clean β-Si3N4(0001) slab, surface N atom (bonded to 2 Si, and to Si of the adsorbate; 0.1 Å below the adsorbate-free surface's top heavy atom) beside reacted SiMe3Cl (split into C3H8Si (on N and Si), H (on N) and Cl (on Si)), coverage = 0.67/nm2 by r²SCAN ΔSCF on r²SCAN+rVV10 geometries (remark: its lab check passed, but had no case like this; the surface is metastable, as it has a lower form; other products may be lower) => EB(N 1s) (adsorbate-free surface E_vac = 0, calibrated to one experimental line) 402.97 eV, N 1s BE shift from the substrate signal 0.33 eV, N 1s initial-state shift vs. the substrate line 0.30 eV, final-state term of ΔEB(N 1s) relative to the substrate peak 0.03 eV
silanol-terminated SiO2 (α-cristobalite, (101) face) with 4.9 single ≡Si–OH sites per nm², N atom (in C6H15HfN2; bonded to 2 C and Hf) of the adsorbed product of the step O-Hf(NEtMe)3* → O-Hf(NEtMe)(NMeCHMe)* + HNEtMe (earlier: Hf(NEtMe)4 binds at O-H and loses NEtMe as HNEtMe), coverage = 0.61/nm2 by r²SCAN ΔSCF on r²SCAN+rVV10 geometries (remark: its lab check passed, but had no case like this; the product may have lower forms) => EB(N 1s) (adsorbate-free surface E_vac = 0, calibrated to one experimental line) 402.51 eV
amorphous HfO2 with a surface OH density of 6.7 nm⁻², N atom (in C8H25HfN4; bonded to 2 C and Hf; one of 2 alike) of reacted Hf(NMe2)4 (turned into C8H25HfN4 (with H from the slab, on Hf and O)), coverage = 0.84/nm2 by r²SCAN ΔSCF on r²SCAN+rVV10 geometries (remark: its lab check passed, but had no case like this; one small patch, and a learned potential made the glass; other products may be lower) => EB(N 1s) (adsorbate-free surface E_vac = 0, calibrated to one experimental line) 402.34 eV